Calculated properties

With r2SCAN+rVV10 with HSE06 band edges, we obtain for P213 CoSi(110) on R-3m KTbS2(10-14) (remark: this method failed a lab check: a barrier's change between two metals on one substrate; 4f levels left out) a Schottky barrier to the conduction band of 1.22 eV and a Schottky barrier to the valence band of 1.92 eV.